Hf2N4NbTi (I-4m2, no. 119), (100) facet, 6.6 Å thick film by HSE06 hybrid DFT -> calculated band gap Eg 0.00 eV
Nb2IrS6 (C2/m), sheet, 2 layers by rev-vdW-DF2 -> calculated band gap Eg 0.00 eV